Calculated properties

Q: What does r2SCAN and r2SCAN+rVV10 give for NbSbF10 (P-1)?
A: The highest polar longitudinal optical phonon frequency is 780 cm^-1.

Q: What does r2SCAN+U+rVV10 and HSE06 give for C₃H₃MnNaO₆ (P2₁3)?
A: The largest squared electromechanical coupling factor for thickness-shear vibration is 2.6 %, the maximum effective transverse piezoelectric coefficient e31,f is 0.11 C/m² and the energy-harvesting figure of merit FOM_max is 0.36 GPa.